DFT results

At the r2SCAN+rVV10 level, TaV3Se8 [P-6m2] shows a mean Bader charge on tantalum atoms of 1.61 e, a mean Bader charge on vanadium atoms of 1.37 e and a mean Bader charge on selenium atoms of -0.71 e. At the r2SCAN+rVV10 level, Ba4AsPCl2 [P2/m, #10] shows a mean Bader charge on barium atoms of 1.38 e, a mean Bader charge on arsenic atoms of -1.85 e, a mean Bader charge on phosphorus atoms of -1.89 e and a mean Bader charge on chlorine atoms of -0.88 e. According to r2SCAN+rVV10, C19H11Br2NO [P-1, #2] has a mean Bader charge on carbon atoms of 0.10 e, a mean Bader charge on hydrogen atoms of 0.07 e, a mean Bader charge on oxygen atoms of -1.19 e, a mean Bader charge on nitrogen atoms of -1.31 e and a mean Bader charge on bromine atoms of -0.10 e. According to r2SCAN, MgTi5Rh6 intermetallic [Immm, #71] has a mean Bader charge on magnesium atoms of 1.59 e, a mean Bader charge on titanium atoms of 1.48 e and a mean Bader charge on rhodium atoms of -1.49 e. At the r2SCAN+rVV10 level, the cesium lead copper bromide Cs2PbCu2Br6 [C2/m, #12] shows a mean Bader charge on cesium atoms of 0.87 e, a mean Bader charge on lead atoms of 1.17 e, a mean Bader charge on copper atoms of 0.49 e and a mean Bader charge on bromine atoms of -0.65 e. At the r2SCAN+rVV10 level, C14H14AgClN4O4 [P-1, #2] shows a mean Bader charge on silver atoms of 0.60 e, a mean Bader charge on carbon atoms of 0.30 e, a mean Bader charge on oxygen atoms of -1.06 e, a mean Bader charge on nitrogen atoms of -1.30 e, a mean Bader charge on hydrogen atoms of 0.10 e and a mean Bader charge on chlorine atoms of 3.30 e. At the r2SCAN level, VRhGa2 [Fm-3m] shows a mean Bader charge on vanadium atoms of 0.87 e, a mean Bader charge on rhodium atoms of -1.08 e and a mean Bader charge on gallium atoms of 0.10 e. According to r2SCAN+rVV10, BaAg2SnTe4 [I222] has a mean Bader charge on silver atoms of 0.14 e, a mean Bader charge on barium atoms of 1.45 e, a mean Bader charge on tin atoms of 0.81 e and a mean Bader charge on tellurium atoms of -0.63 e. At the r2SCAN level, NbPd3Pt4 intermetallic [I4/mmm, #139] shows a mean Bader charge on niobium atoms of 1.74 e, a mean Bader charge on palladium atoms of -0.02 e and a mean Bader charge on platinum atoms of -0.42 e. According to r2SCAN, Sr4ZnGa3 [Imm2] has a mean Bader charge on strontium atoms of 1.28 e, a mean Bader charge on zinc atoms of -1.11 e and a mean Bader charge on gallium atoms of -1.33 e. According to r2SCAN, the sodium copper silver phosphide Na4CuAgP2 [C2/m, #12] has a mean Bader charge on sodium atoms of 0.81 e, a mean Bader charge on copper atoms of -0.11 e, a mean Bader charge on silver atoms of -0.31 e and a mean Bader charge on phosphorus atoms of -1.42 e. According to r2SCAN+U, the sodium indium neptunium chloride Na2InNpCl6 [R3, #146] has a mean Bader charge on sodium atoms of 0.89 e, a mean Bader charge on indium atoms of 0.82 e, a mean Bader charge on neptunium atoms of 2.11 e and a mean Bader charge on chlorine atoms of -0.78 e. According to r2SCAN, K4MgH6 [P4/mnc] has a mean Bader charge on potassium atoms of 0.80 e, a mean Bader charge on magnesium atoms of 1.64 e and a mean Bader charge on hydrogen atoms of -0.80 e. At the r2SCAN level, the barium lanthanum copper oxide BaLaCu2O5 [P4/mmm, #123] shows a mean Bader charge on barium atoms of 1.59 e, a mean Bader charge on lanthanum atoms of 2.12 e, a mean Bader charge on copper atoms of 1.20 e and a mean Bader charge on oxygen atoms of -1.22 e. According to r2SCAN+U+rVV10, Cs3TlMn2Cl8 [P-3m1] has a mean Bader charge on cesium atoms of 0.89 e, a mean Bader charge on thallium atoms of 0.72 e, a mean Bader charge on manganese atoms of 1.40 e and a mean Bader charge on chlorine atoms of -0.77 e. At the r2SCAN level, ScZnAl intermetallic [P63/mmc, #194] shows a mean Bader charge on scandium atoms of 1.42 e, a mean Bader charge on zinc atoms of -1.66 e and a mean Bader charge on aluminum atoms of 0.24 e.